When tetragonal Si2GeC in P-4m2, tetragonal is calculated with MS2 (remark: doubtful: the cell and its end members may not have kept one structure), the mixing energy relative to SiC and SiGe in the F-43m structure is 459.4 meV per atom.